DFT results

β-BaZn₂As₂ (I4/mmm), (101) slab, 11.7 Å slab; DFT-PBEsol; surface formation energy: 0.6 J/m^2
S3 Zr1 (P2₁/m); PBE+D3(BJ) (remark: doubtful); static εr: 11
α-Ti (P6₃/mmc), (112̄0) slab, 8.7 Å slab; DFT-PBE (remark: doubtful); electronic DOS in a window of about ±0.2 eV centered on the Fermi energy: 1.026 states/eV per atom
Ba3Sr3Pb2O2 (P-4m2); SevenNet-0 (machine-learned potential); average volume per atom: 32 A^3/atom